First-principles data

With r²SCAN, we obtain for CuCrSnTe4 in Imma a mass per unit volume of 6.35 g/cm^3, an E_compound − E_competing phases of 25 meV atom⁻¹, an energy of cohesion of 3.09 eV per atom and a density of states at the Fermi level of 0.22 per eV per atom.